| Crystal | Symmetry | System | Theory | Result |
|---|---|---|---|---|
| monoclinic ZnBaSb2O5 | C2/c, monoclinic | - | r²SCAN | ρ 5.22 g/cm3; energy relative to the most stable decomposition products 37 meV atom⁻¹; cohesive energy (E_coh) 4.40 eV per atom |
| hexagonal ZnMn3Nb2 | P63/mmc, hexagonal | - | r²SCAN | ρ 7.76 g/cm3; energy relative to the most stable decomposition products 30 meV atom⁻¹; cohesive energy (E_coh) 4.07 eV per atom; electronic density of states at the Fermi level N(EF) 0.72 per eV per atom |
| triclinic Ge2WO5 | P1, triclinic | - | r²SCAN | ρ 5.69 g/cm3; energy relative to the most stable decomposition products 78 meV atom⁻¹; cohesive energy (E_coh) 5.51 eV per atom |
| tetragonal Fe4MnN5 | I-4, tetragonal | - | PBEsol | ρ 6.34 g/cm3; energy relative to the most stable decomposition products 2 meV atom⁻¹; electronic density of states at the Fermi level N(EF) 0.79 per eV per atom |
| monoclinic GaZnPO | P21, monoclinic | spin-paired calculation | r2SCAN+rVV10 | ρ 4.73 g/cm3; cohesive energy (E_coh) 3.83 eV per atom |
| triclinic Cu3Mo | P-1, triclinic | - | r²SCAN | ρ 9.44 g/cm3; energy relative to the most stable decomposition products 49 meV atom⁻¹; cohesive energy (E_coh) 4.28 eV per atom; electronic density of states at the Fermi level N(EF) 0.39 per eV per atom |
| orthorhombic SnIn2O2 | Pbcm, orthorhombic | - | r2SCAN+rVV10 | ρ 5.83 g/cm3; energy relative to the most stable decomposition products 43 meV atom⁻¹; cohesive energy (E_coh) 4.12 eV per atom |
| cubic InCo4Zr | F-43m, cubic | - | r²SCAN | ρ 8.75 g/cm3; energy relative to the most stable decomposition products 37 meV atom⁻¹; cohesive energy (E_coh) 4.66 eV per atom; electronic density of states at the Fermi level N(EF) 1.37 per eV per atom |
| triclinic CuPI5 | P1, triclinic | - | r2SCAN+rVV10 | ρ 4.90 g/cm3; energy relative to the most stable decomposition products 57 meV atom⁻¹; cohesive energy (E_coh) 2.19 eV per atom; electronic density of states at the Fermi level N(EF) 0.51 per eV per atom |
| monoclinic RuNbS4 | Pm, monoclinic | - | r2SCAN+rVV10 | ρ 4.70 g/cm3; energy relative to the most stable decomposition products 102 meV atom⁻¹; cohesive energy (E_coh) 5.18 eV per atom |
| tetragonal SnIn4Ti2 | P4/mbm, tetragonal | - | r²SCAN | ρ 7.37 g/cm3; cohesive energy (E_coh) 3.43 eV per atom; electronic density of states at the Fermi level N(EF) 0.402 per eV per atom |
| InAlSn3N4 | P1 | - | r2SCAN+rVV10 | ρ 6.51 g/cm3; energy relative to the most stable decomposition products 72 meV atom⁻¹; cohesive energy (E_coh) 4.34 eV per atom; electronic density of states at the Fermi level N(EF) 0.12 per eV per atom |